First-principles data

With r²SCAN, we obtain for a self-trapped electron in FeSi4P4 (P1) (remark: no self-trapped carrier was found) an E_ST of 0.00 eV.